DFT results

According to RPBE//PBE0-D3(BJ), the gas-phase reaction MoO3 → MoO2 + O (remark: not checked against measurements) has a ΔrH(298 K) of 598.1 kJ mol⁻¹.

According to ωB97M-V//ωB97X-D3(BJ), the gas-phase reaction Hf(MeCp)2(CH3)2 + cyclo[OSiH2OSiH2] → Hf(OSiH2OSiH2CH3)(MeCp)2(CH3) (second reactant: a molecular model of a siloxane ring of two Si; surface modeled: silica) (remark: not checked against measurements) has a ΔrH(298 K) of -223.4 kJ mol⁻¹, a ΔGr at 1 bar and 100 °C of -165.7 kJ mol⁻¹, a ΔGr at 1 bar and 200 °C of -148.4 kJ mol⁻¹, a ΔGr at 1 bar and 300 °C of -130.8 kJ mol⁻¹ and a ΔGr at 1 bar and 400 °C of -113.2 kJ mol⁻¹.